- amorphous In-Ga oxide (In:Ga = 1:2), O atom (bonded to 1 In and 2 Ga; 3.02 Å from the defect) at an O vacancy holding one H (charge -1; as H on metal; the missing O was bonded to 3 Ga; nearest metals Ga at 2.0 Å, Ga at 2.0 Å, Ga at 2.6 Å, In at 3.2 Å and Ga at 3.3 Å): DFT (r2SCAN) (remark: such values missed their lab check; a learned potential made the glass; metals trap two of the electrons, and in HSE06 such forms are almost never as stable as charge +1) quadrupole coupling C_Q of ¹⁷O 5.62 MHz, field-gradient asymmetry η 0.46
- amorphous oxide with a metal composition of In:Ga:Zn = 10:1:1, O atom (bonded to 3 In; 2.38 Å from the defect) at an O vacancy with one H 2.3 Å away (charge -1; as H on metal; the missing O was bonded to 3 In; the metals nearest to the vacant site are In at 1.5 Å, In at 1.9 Å, In at 2.3 Å, In at 3.1 Å and In at 3.5 Å): HSE06 on r2SCAN geometries (remark: such values missed their lab check; a learned potential made the glass; it may ionize in a larger cell; metals trap two of the electrons, and in HSE06 such forms are almost never as stable as charge +1) quadrupole coupling C_Q of ¹⁷O 5.68 MHz
- amorphous In-Ga-Zn oxide (In:Ga:Zn = 2:1:3), O atom (bonded to 1 In, 1 Ga and 2 Zn; 2.81 Å from the defect) at an O vacancy with one H 3.7 Å away (charge +1; as H on metal; the missing O was bonded to 3 In and 2 Zn; the metals nearest to the vacant site are Zn at 2.2 Å, In at 2.2 Å, In at 2.3 Å, In at 2.5 Å and Zn at 2.5 Å): HSE06 on r2SCAN geometries (remark: such values missed their lab check; a learned potential made the glass) quadrupole coupling C_Q of ¹⁷O -2.30 MHz
- amorphous oxide with a metal composition of In:Ga:Zn = 4:1:1, O atom (bonded to 3 In; 3.13 Å from the defect) at interstitial H (charge -1; as H on metal; nearest metals Zn at 1.7 Å, In at 1.9 Å, In at 3.1 Å, Zn at 3.2 Å and In at 3.2 Å): LAK on r2SCAN geometries (remark: such values missed their lab check; a learned potential made the glass; usually not the lowest form at this charge) quadrupole coupling C_Q of ¹⁷O 5.08 MHz
- amorphous ternary oxide containing gallium and zinc in a mole ratio of 1 to 5, O atom (bonded to 1 Ga and 3 Zn; 3.36 Å from the defect) (the lower in coupling of 2 such) at an O vacancy (charge +2; the missing O was bonded to 2 Ga and 1 Zn; nearest metals Ga at 1.9 Å, Zn at 2.2 Å, Zn at 3.3 Å, Zn at 3.5 Å and Zn at 3.5 Å): HSE06 on r2SCAN geometries (remark: such values missed their lab check; a learned potential made the glass; includes a lasting rearrangement of the glass) quadrupole coupling C_Q of ¹⁷O -3.79 MHz
- amorphous Ga-Zn oxide (Ga:Zn = 1:1), O atom (bonded to 1 Ga and 3 Zn; 2.77 Å from the defect) at interstitial H (charge -1; as H on metal; nearest metals Zn at 1.7 Å, Zn at 1.8 Å, Zn at 2.3 Å, Zn at 2.4 Å and Zn at 2.7 Å): HSE06 on r2SCAN geometries (remark: such values missed their lab check; a learned potential made the glass; usually not the lowest form at this charge; includes a lasting rearrangement of the glass) quadrupole coupling C_Q of ¹⁷O 3.63 MHz
- amorphous Ga-Zn oxide (Ga:Zn = 1:2), O atom (bonded to 2 Ga and 1 Zn at 1.84 to 1.94 Å), defect-free, quenched sample 5: HSE06 on r2SCAN geometries (remark: such values missed their lab check; a learned potential made the glass) quadrupole coupling C_Q of ¹⁷O 5.16 MHz
- amorphous ternary oxide containing gallium and zinc in a mole ratio of 2 to 1, O atom (bonded to 3 Ga; 2.76 Å from the defect) at an O vacancy holding one H (charge -1; as H on metal; the missing O was bonded to 2 Ga and 1 Zn; nearest metals Ga at 1.4 Å, Zn at 1.8 Å, Ga at 2.2 Å, Ga at 3.1 Å and Ga at 3.2 Å): LAK on r2SCAN geometries (remark: such values missed their lab check; a learned potential made the glass; metals trap two of the electrons) quadrupole coupling C_Q of ¹⁷O 5.60 MHz
- amorphous oxide with a metal composition of In:Ga:Zn = 1:3:6, O atom (bonded to 1 In, 1 Ga and 2 Zn; 3.31 Å from the defect) at an O vacancy holding one H (charge +1; as H on metal; the missing O was bonded to 4 Zn; nearest metals Zn at 1.8 Å, Zn at 2.1 Å, Zn at 2.7 Å, Zn at 2.8 Å and Ga at 3.5 Å): LAK on r2SCAN geometries (remark: such values missed their lab check; a learned potential made the glass) quadrupole coupling C_Q of ¹⁷O -3.48 MHz
- amorphous ternary oxide containing indium and gallium in a mole ratio of 1 to 5, O atom (bonded to 3 Ga at 1.88 to 1.98 Å), defect-free, quenched sample 6: DFT (r2SCAN) (remark: such values missed their lab check; a learned potential made the glass) quadrupole coupling C_Q of ¹⁷O 6.62 MHz, field-gradient asymmetry η 0.52
- amorphous ternary oxide containing indium and zinc in a mole ratio of 1 to 2, O atom (bonded to 2 In and 1 Zn; 3.83 Å from the defect) at interstitial H (charge -1; as a hydroxyl; nearest metals Zn at 2.5 Å, In at 2.8 Å, Zn at 2.9 Å, Zn at 3.1 Å and In at 3.1 Å): DFT (r2SCAN) (remark: such values missed their lab check; a learned potential made the glass; it may ionize in a larger cell; metals trap two of the electrons, and in HSE06 such forms are almost never as stable as charge +1) quadrupole coupling C_Q of ¹⁷O 2.99 MHz, field-gradient asymmetry η 0.86
- amorphous oxide with a metal composition of In:Ga:Zn = 1:1:4, O atom (bonded to 2 In, 1 Ga and 1 Zn; 3.98 Å from the defect) at interstitial H (charge -1; as H on metal; nearest metals Zn at 1.9 Å, In at 1.9 Å, Zn at 2.2 Å, Zn at 2.5 Å and Zn at 3.2 Å): DFT (r2SCAN) (remark: such values missed their lab check; a learned potential made the glass; usually not the lowest form at this charge; includes a lasting rearrangement of the glass) quadrupole coupling C_Q of ¹⁷O -2.45 MHz, field-gradient asymmetry η 0.51
- amorphous ternary oxide containing indium and zinc in a mole ratio of 5 to 1, O atom (bonded to 3 In at 2.10 to 2.13 Å), defect-free, quenched sample 6: HSE06 on r2SCAN geometries (remark: such values missed their lab check; a learned potential made the glass) quadrupole coupling C_Q of ¹⁷O 4.51 MHz
- amorphous ternary oxide containing indium and gallium in a mole ratio of 2 to 1, O atom (bonded to 1 In and 2 Ga; 2.67 Å from the defect) at interstitial H (charge +1; as a hydroxyl; nearest metals In at 2.3 Å, In at 2.6 Å, In at 2.7 Å, In at 2.7 Å and Ga at 3.0 Å): DFT (r2SCAN) (remark: such values missed their lab check; a learned potential made the glass) quadrupole coupling C_Q of ¹⁷O 5.65 MHz, field-gradient asymmetry η 0.15
- amorphous oxide with a metal composition of In:Ga:Zn = 3:2:1, O atom (bonded to 2 In, 1 Ga and 1 Zn at 1.89 to 2.31 Å), defect-free, quenched sample 7: HSE06 on r2SCAN geometries (remark: such values missed their lab check; a learned potential made the glass) quadrupole coupling C_Q of ¹⁷O 2.33 MHz
- amorphous ternary oxide containing indium and gallium in a mole ratio of 1 to 1, O atom (bonded to 1 In and 2 Ga; to 2 In and 2 Ga without the defect; 2.97 Å from the defect) at an O vacancy (charge +2; the missing O was bonded to 1 In and 3 Ga; nearest metals Ga at 2.2 Å, Ga at 2.3 Å, Ga at 2.3 Å, In at 2.7 Å and Ga at 3.0 Å): DFT (r2SCAN) (remark: such values missed their lab check; a learned potential made the glass) quadrupole coupling C_Q of ¹⁷O 4.71 MHz, field-gradient asymmetry η 0.32
- amorphous ternary oxide containing indium and zinc in a mole ratio of 1 to 3, O atom (bonded to 2 In and 2 Zn; 3.53 Å from the defect) at interstitial H (charge +1; as a hydroxyl; nearest metals Zn at 2.3 Å, In at 2.5 Å, In at 2.5 Å, In at 2.7 Å and In at 2.8 Å): HSE06 on r2SCAN geometries (remark: such values missed their lab check; a learned potential made the glass) quadrupole coupling C_Q of ¹⁷O -2.89 MHz
- amorphous In-Zn oxide (In:Zn = 2:1), O atom (bonded to 3 In and 1 Zn; 3.71 Å from the defect) at interstitial H (charge +1; as a hydroxyl; nearest metals Zn at 2.3 Å, Zn at 2.4 Å, In at 2.7 Å, Zn at 2.9 Å and In at 2.9 Å): HSE06 on r2SCAN geometries (remark: such values missed their lab check; a learned potential made the glass) quadrupole coupling C_Q of ¹⁷O 3.67 MHz
- amorphous Ga2O3, O atom (bonded to 4 Ga; 2.47 Å from the defect) at an O vacancy with one H 2.9 Å away (charge -1; as H on metal; the missing O was bonded to 3 Ga; the metals nearest to the vacant site are Ga at 1.3 Å, Ga at 1.6 Å, Ga at 2.6 Å, Ga at 3.5 Å and Ga at 3.5 Å): LAK on r2SCAN geometries (remark: such values missed their lab check; a learned potential made the glass; metals trap two of the electrons) quadrupole coupling C_Q of ¹⁷O -1.70 MHz
- amorphous oxide with a metal composition of In:Ga:Zn = 1:2:1, O atom (bonded to 1 Ga and 2 Zn; 3.24 Å from the defect) at an O vacancy (charge 0; the missing O was bonded to 1 In and 2 Ga; nearest metals Ga at 1.6 Å, Ga at 1.6 Å, In at 2.9 Å, Ga at 3.1 Å and Zn at 3.1 Å): HSE06 on r2SCAN geometries (remark: such values missed their lab check; a learned potential made the glass) quadrupole coupling C_Q of ¹⁷O 4.44 MHz
- amorphous ternary oxide containing indium and zinc in a mole ratio of 1 to 5, O atom (bonded to 4 Zn; 2.91 Å from the defect) at an O vacancy holding one H (charge +1; as H on metal; the missing O was bonded to 2 In and 2 Zn; nearest metals Zn at 2.0 Å, In at 2.2 Å, Zn at 2.3 Å, In at 2.4 Å and In at 2.8 Å): DFT (r2SCAN) (remark: such values missed their lab check; a learned potential made the glass) quadrupole coupling C_Q of ¹⁷O 3.84 MHz, field-gradient asymmetry η 0.55
- amorphous oxide with a metal composition of In:Ga:Zn = 2:3:1, O atom (bonded to 4 Ga; 2.54 Å from the defect) at an O vacancy holding two H (charge 0; as two H on metals; the missing O was bonded to 1 In, 2 Ga and 1 Zn; nearest metals Ga at 2.0 Å, Ga at 2.2 Å, In at 2.3 Å, Zn at 2.8 Å and Ga at 3.4 Å): HSE06 on r2SCAN geometries (remark: such values missed their lab check; a learned potential made the glass) quadrupole coupling C_Q of ¹⁷O 3.59 MHz
- a-InGaZnO4 (cooling rate 3 K/ps), O atom (bonded to 1 In and 3 Zn; 3.33 Å from the defect) at interstitial H (charge -1; as H on metal; nearest metals Ga at 1.8 Å, In at 1.9 Å, Ga at 2.6 Å, In at 2.8 Å and Zn at 3.5 Å): DFT (r2SCAN) (remark: such values missed their lab check; a learned potential made the glass; usually not the lowest form at this charge; includes a lasting rearrangement of the glass) quadrupole coupling C_Q of ¹⁷O -3.36 MHz, field-gradient asymmetry η 0.66
- amorphous oxide with a metal composition of In:Ga:Zn = 2:1:2, O atom (bonded to 2 Ga and 1 Zn; 2.86 Å from the defect) at an O vacancy with one H 3.2 Å away (charge -1; as H on metal; the missing O was bonded to 1 In, 1 Ga and 2 Zn; the metals nearest to the vacant site are Ga at 1.5 Å, In at 1.9 Å, Zn at 2.2 Å, In at 3.0 Å and In at 3.6 Å): HSE06 on r2SCAN geometries (remark: such values missed their lab check; a learned potential made the glass; metals trap two of the electrons, and in HSE06 such forms are almost never as stable as charge +1) quadrupole coupling C_Q of ¹⁷O 5.53 MHz